* Ag3Rb3Sb2 in R-3m: DFT-PBEsol elastic constant C13 12.84 GPa, elastic constant C33 36.75 GPa, elastic constant C44 10.32 GPa
* lithium aluminum selenide in P-4m2: rVV10 elastic constant C13 14.64 GPa, elastic constant C33 22.05 GPa, elastic constant C44 11.46 GPa, Poisson's ratio (Hill average) 0.233
* TlKS in P3m1: N12 elastic constant C13 8.87 GPa, elastic constant C33 21.29 GPa, elastic constant C44 6.09 GPa, Poisson's ratio (Hill average) 0.289, longitudinal speed of sound in a polycrystal 2.209 km/s, transverse speed of sound in a polycrystal 1.203 km/s
* ZnCo4Ti3 in R-3m: DFT-PBEsol elastic constant C13 126.2 GPa, elastic constant C33 307.7 GPa, elastic constant C44 63.07 GPa, largest spin moment on one atom 0.615 μB, Poisson's ratio (Hill average) 0.330, longitudinal speed of sound in a polycrystal 6.139 km/s